cubic AlP(110)/rhombohedral Y₆WO₁₂(112̄0) interface, fit 4
functional: r²SCAN+rVV10
work of separation (WoS): 0.977 J/m2
minimum atom–atom distance between film and substrate: 1.76 Å
interface dipole potential step ΔV: 2.09 eV

t-HfO₂(101)/tetragonal SrAu₂O₄(100)
functional: r²SCAN+rVV10 with HSE06 band edges
valence band offset (HfO₂ relative to SrAu₂O₄): -0.883 eV
conduction band offset (HfO₂ relative to SrAu₂O₄): 2.29 eV